PBEsol predicts that Ce3HfO8 in Pm-3m, cubic (remark: doubtful: the cell and its end members may not have kept one structure) has a mixing energy relative to CeO2 and HfO2 in the Fm-3m structure of 42.60 meV/atom.